Calculated properties

Task: estimate the SevenNet-0 (machine-learned potential) result for rhombohedral Hf3Ru4Zn in R-3m (+3% equibiaxial strain in (0001), other strain components zero).
Answer: strain energy E_s 31.86 meV per atom and ⟨σ_∥⟩ (tension positive) 9.959 GPa

Task: estimate the EAM (force field) result for rhombohedral Mo6Al7 in R-3m (uniaxial strain ε = -2% along [0001]) (remark: doubtful: it relaxed to a cell whose proportions differ from the given one's by over 8%).
Answer: strain energy E_s 4.096 meV per atom and stress along the uniaxial loading direction (positive for tension) -3.959 GPa

Task: estimate the DFT (PBEsol) result for rhombohedral Mg2RhCuO6 in R3 (uniaxial strain ε = +3% along [11-20]).
Answer: strain energy E_s 4.806 meV per atom and stress along the uniaxial loading direction (positive for tension) 5.335 GPa

Q: What does SCAN+rVV10 give for tetradymite-type Sb2SeTe2 (-3% equibiaxial strain in (11-20))?
A: The strain energy E_s is 13.27 meV per atom and the ⟨σ_∥⟩ (tension positive) is -2.425 GPa.

Task: estimate the MACE-MPA-0 (machine-learned potential) result for cubic MgZnSc4Se8 in F-43m (+1% equibiaxial strain in (001)).
Answer: strain energy E_s 1.003 meV per atom and ⟨σ_∥⟩ (tension positive) 0.645 GPa

Task: estimate the DFT (PBEsol) result for trigonal SrCoPdO6 in P-31m (uniaxial strain ε = +1% along [0001]) (remark: doubtful).
Answer: strain energy E_s 0.248 meV per atom

Q: What does r2SCAN meta-GGA give for alpha-B2O3 (uniaxial strain ε = +1.5% along [0001])?
A: The strain energy E_s is 0.085 meV per atom and the stress along the uniaxial loading direction (positive for tension) is 0.819 GPa.

Q: What does PET-OMAD-S+D3(BJ) (machine-learned potential) give for orthorhombic GaAlS3 in Cmc2_1 (-2.25% equibiaxial strain in (010))?
A: The strain energy E_s is 11.41 meV per atom and the ⟨σ_∥⟩ (tension positive) is -4.526 GPa.